Calculated properties

With HSE06, we obtain for SiTe [P213] a theoretical smallest direct band-gap energy Eg,dir of 0.59 eV.
Calculations on Co2NiPt [#63] with r2SCAN yield a mean atomic volume of 12.0 Å^3/atom.
With HSE06, we obtain for LiGaGe2Si5As2 [#11] a theoretical smallest direct band-gap energy Eg,dir of 0.83 eV.
With r2SCAN+rVV10, we obtain for Sb3AsSe5S [P3m1] a magnetic moment per atom of 0.00 μ_B/atom.
With r2SCAN, we obtain for lutetium scandate (LuScO3) [#185] a bulk modulus B0 of 168 GPa.
With PBEsol+U, we obtain for brannerite-type manganese metavanadate [#12] a static dielectric constant of 21.8.
Calculations on yttrium monoxide (YO) [#129] with r2SCAN yield a mean atomic volume of 13.8 Å^3/atom.
With OFR2, we obtain for L10 FeNi a heat of formation of -0.07 eV/atom.
With r2SCAN, we obtain for ScV2MoC3H [#160] a mass per unit volume of 5.85 g/cm^3, an energy relative to competing phases of 114 meV per atom, a cohesive energy of the solid of 5.99 eV/atom and a N(EF) of 0.55 per eV per atom.
Calculations on nitrosyl fluoride (NOF) [#62] with r2SCAN+rVV10 yield a bulk modulus B0 of 8 GPa.
Calculations on LiNbO3 [P31c] with HSE06 yield a magnetic moment per atom of 0.00 μ_B/atom.
With HSE06, we obtain for GaAlN2 [#26] a theoretical Eg of 4.42 eV.
Calculations on MgMnO3 [Cmcm] with r2SCAN+U yield a heat of formation of -2.29 eV/atom.
With r2SCAN, we obtain for a (103)-oriented surface of Li3In2AlTe6 [#122] an E_surf of 0.37 J/m2.
Calculations on GaGeAsTe [#160] (temperature: 300) with r2SCAN+rVV10 yield a κL along c at room temperature (r2SCAN-BTE) of 2.27 W/m·K.
Calculations on Au2InAlTe4 [#82] with r2SCAN+rVV10 yield a heat of formation of -0.27 eV/atom.
Calculations on Be2B2O5 [Cm] with DD-r2SCANH yield a difference between the lowest direct and fundamental band gaps (E_dir − Eg) in DD-r2SCANH of 0.02 eV.
With r2SCAN, we obtain for AcTiO3 [#62] (remark: the magnetic order is undecided) a largest atomic magnetic moment of 0.60 Bohr magnetons, a magnetization of 0.00 T, an abs(P(EF)) of 0.00 % and an energetic preference for ferromagnetism over the lowest-lying alternative ordering of -1 meV per magnetic atom.
Calculations on Nd7Mo7O30 [#148] (temperature: 300) with r2SCAN+U (remark: without scattering by spins) yield a largest principal value of the r2SCAN+U BTE lattice thermal conductivity tensor at room temperature of 1.84 W/m·K, a directionally averaged isotopically pure lattice thermal conductivity κ_lat at room temperature from the Boltzmann transport equation with r²SCAN+U of 1.81 W/m·K, a lattice thermal conductivity along the a axis at room temperature from the Boltzmann transport equation with r2SCAN+U of 1.79 W/m·K, a lattice thermal conductivity along the b axis at room temperature (BTE, r2SCAN+U) of 1.79 W/m·K and a κph ∥ c (300 K, BTE, r2SCAN with Hubbard U) of 1.84 W/m·K.
Calculations on ZrMoGeC [#187] with PBEsol yield a shear modulus of 107 GPa and a modulus of elasticity in tension of 271 GPa.
Calculations on BiRhTe [#198] (temperature: 600, bands: hse06) with Boltzmann transport with scattering in proportion to the density of states (r2SCAN's bands fitted to HSE06's, with spin-orbit coupling) yield an undoped Seebeck coefficient at 600 K (scattering rate proportional to the DOS) of 187 uV/K.
Calculations on a (0001)-oriented surface of MgSi10C10 [#156] with r2SCAN (remark: may be polar) yield an E_surf of 1.86 J/m2.
Calculations on HfZrCu2 [P4mm] with r2SCAN yield a magnetic moment per atom of 0.00 μ_B/atom.
Calculations on Hg2CdZnS4 [#111] with r2SCAN+rVV10 yield a shear modulus of 18 GPa and a modulus of elasticity in tension of 49 GPa.
With r2SCAN, we obtain for CsPt9CuSiAs2 [#51] a shear modulus of 49 GPa and a modulus of elasticity in tension of 125 GPa.
Calculations on LuCuO2 [P63/mmc] with an optimally tuned hybrid (PBE-based) yield a tuned fraction of short-range exact exchange of 31.5 % and a mean-square spread of the Wannier orbital chosen for optimal tuning of 0.72 Å².
With r2SCAN, we obtain for Ge2WN4 [P63/mmc] a mass per unit volume of 7.97 g/cm^3 and a cohesive energy of the solid of 5.34 eV/atom.
Calculations on HgGaAlSiAs4 [#82] with r2SCAN yield a mean atomic volume of 23.4 Å^3/atom.
With r2SCAN+U, we obtain for CrWO4 [#65] a largest atomic magnetic moment of 2.47 Bohr magnetons, a magnetization of 0.73 T and an energetic preference for ferromagnetism over the lowest-lying alternative ordering of 12 meV per magnetic atom.
Calculations on molybdenum trioxide (MoO3) [#189] (gap: G0W0) with G0W0 from r2SCAN yield a theoretical lowest direct QP bandgap (G0W0, before subtracting the exciton binding energy) of 3.86 eV.
Calculations on Ti3Nb2C3N2 [#186] with r2SCAN yield a theoretical Eg of 0.00 eV.
With AMSET without the carriers' screening of phonons (r2SCAN's bands fitted to HSE06's, with spin-orbit coupling), we obtain for Zn2AuInTe4 [#82] a POP share of the total hole scattering rate at 600 K (pure crystal) of 94 %, a p-type power factor anisotropy at 600 K (AMSET, best-axis peak over worst-axis value at the same doping) of 1.0, an AMSET best-axis power factor S²σ at optimal hole doping at 600 K of 17.2 μW/(cm K²), a σ (p = 10¹⁹ cm⁻³, 600 K, AMSET) of 70 S/cm and a hole mobility at p = 10¹⁹ cm⁻³ and 600 K (AMSET) of 43 cm2/V·s.